Simulation summary

formula, space group, system, method, remark, result
Mg₃Y₃Rh₂Zn, P31m, "Ti at the Y position (TiY), 1 in 9", HSE06 hybrid DFT, -, density of states within about 0.4 eV of the Fermi level 0.577 states/eV per atom
Ag₂CuAl₂, Imm2, "neutral Al-on-Cu antisite (AlCu), 35-atom cell", r2SCAN meta-GGA, -, density of states within about 0.4 eV of the Fermi level 0.287 states/eV per atom
PdBiSe, P3m1, "neutral Se monovacancy (VSe), 27-atom cell", HSE06 hybrid DFT, -, density of states within about 0.4 eV of the Fermi level 0.331 states/eV per atom
Bi₃SeS₃, P2₁/m, "Te at the Se position (TeSe), 1 in 4", r2SCAN+D3(BJ), -, density of states within about 0.4 eV of the Fermi level 0.238 states/eV per atom
Fe₁₅Co, Pm3̄m, -, r2SCAN+rVV10, -, density of states within about 0.4 eV of the Fermi level 0.705 states/eV per atom; spin polarisation near the Fermi level -60.19 %; largest spin moment on one atom 2.807 μB
Sc₆As₅Te, C2/m, "neutral Te-on-Sc antisite (TeSc) (site 2 of 2), 36-atom cell", HSE06 hybrid DFT, -, density of states within about 0.4 eV of the Fermi level 0.235 states/eV per atom
TaMoAs₄, Cm, "Zr at the Ta position (ZrTa), 1 in 6", r2SCAN meta-GGA, -, density of states within about 0.4 eV of the Fermi level 0.393 states/eV per atom
Ti₄Cu₂AlPt₃, Amm2, -, SOGGA11, -, density of states within about 0.4 eV of the Fermi level 0.948 states/eV per atom
RhNiSi2, P4mm, -, HSE06 hybrid DFT, -, density of states within about 0.4 eV of the Fermi level 0.248 states/eV per atom
Ca₂Pt₃Zn, R3̄m, "neutral Ca monovacancy (VCa), 24-atom cell", HSE06 hybrid DFT, -, density of states within about 0.4 eV of the Fermi level 0.323 states/eV per atom
CaMg₁₄Zr, P4/mmm, -, DFT-LDA, -, density of states within about 0.4 eV of the Fermi level 0.595 states/eV per atom
Ca₅Mg, P4/mmm, -, HSE06 hybrid DFT, -, density of states within about 0.4 eV of the Fermi level 0.829 states/eV per atom
WVO₄, P4̄2₁m, -, DFT-LDA, -, density of states within about 0.4 eV of the Fermi level 0.415 states/eV per atom
Sc₅SiS₅, C2/m, "neutral S-on-Si antisite (SSi), 44-atom cell", DFT-LDA, -, density of states within about 0.4 eV of the Fermi level 0.280 states/eV per atom
Y4CNS2, P-3m1, "neutral C-on-S antisite, 32-atom cell", OFR2, -, density of states within about 0.4 eV of the Fermi level 0.194 states/eV per atom
Sc₄IrCu₂Al, R3̄m, -, r2SCAN meta-GGA, -, density of states within about 0.4 eV of the Fermi level 0.566 states/eV per atom
Sc2Te5S, Cm, -, OFR2, doubtful, density of states within about 0.4 eV of the Fermi level 0.273 states/eV per atom
Ta₂PdSe₆, C2/m, "Nb at the Ta position (NbTa), 1 in 6", HSE06+D3(BJ), -, density of states within about 0.4 eV of the Fermi level 0.112 states/eV per atom
Hf5Ti5Ge6, Amm2, "neutral Hf vacancy (next to 5 Ge, 5 Hf and 5 Ti), 32-atom cell", r2SCAN+SOC, -, density of states within about 0.4 eV of the Fermi level 0.575 states/eV per atom
Ta₄AlC₃, P6₃/mmc, "Cl at the C position (ClC) (site 1 of 2), 4.17% Cl", HSE06 hybrid DFT, -, density of states within about 0.4 eV of the Fermi level 0.263 states/eV per atom
Ti₄NbVSi₄, P4/m, -, DFT (PBEsol), -, density of states within about 0.4 eV of the Fermi level 0.560 states/eV per atom; energy of mixing from Ti2NbSi2 and Ti2VSi2 in the P4/mbm structure 6.554 meV/atom
Ti₂V₂GeSi, P4mm, -, DFT-LDA, -, density of states within about 0.4 eV of the Fermi level 0.606 states/eV per atom
Zr₂Ti₂TeSe₄S₃, Pm, -, rev-vdW-DF2, -, density of states within about 0.4 eV of the Fermi level 0.292 states/eV per atom; energy of mixing from ZrTiSe2S2 and ZrTiTe2Se2 in the P2/m structure 1.282 meV/atom
Ti₂PdIn, P4/mmm, "Co at the Pd position (CoPd), 1 in 8", r2SCAN+rVV10, doubtful: the cell isn't fully relaxed, density of states within about 0.4 eV of the Fermi level 0.777 states/eV per atom; spin polarisation near the Fermi level 16.41 %; net spin moment of the cell 16.17 μB; largest spin moment on one atom 1.562 μB
BaPdAgZn, R3m, -, DFT-LDA, -, density of states within about 0.4 eV of the Fermi level 0.409 states/eV per atom
Pt₄Pd₅In₄, P1̄, "Pb at the In position (PbIn) (site 2 of 2), 1 in 8", HSE06 hybrid DFT, -, density of states within about 0.4 eV of the Fermi level 0.341 states/eV per atom
Pt₄Sn, C2/c, -, DFT (PBEsol), -, density of states within about 0.4 eV of the Fermi level 0.618 states/eV per atom
Pt₂Cu₅Ge, Pbam, "Pd at the Pt position (PdPt), 1 in 8", MS-PBEl, -, density of states within about 0.4 eV of the Fermi level 0.324 states/eV per atom
Hf₈Ni₄As₃P, Cm, -, DFT (PBEsol), -, density of states within about 0.4 eV of the Fermi level 0.657 states/eV per atom; energy of mixing from Hf2NiP and Hf2NiAs in the P21/m structure 1.901 meV/atom
Cr₂Ir₉Ni, P4/mmm, "neutral Cr-on-Ir antisite (CrIr) (site 3 of 4), 48-atom cell", DFT (PBEsol), doubtful, density of states within about 0.4 eV of the Fermi level 0.948 states/eV per atom; spin polarisation near the Fermi level 8.47 %; net spin moment of the cell 2.194 μB; largest spin moment on one atom 1.025 μB
Mg₄Au₃Bi, R3̄m, "neutral C interstitial (Cᵢ), 32-atom cell", vdW-DF2, -, density of states within about 0.4 eV of the Fermi level 0.271 states/eV per atom
Zr₃TiN, C2/m, -, BEEF-vdW, -, density of states within about 0.4 eV of the Fermi level 1.022 states/eV per atom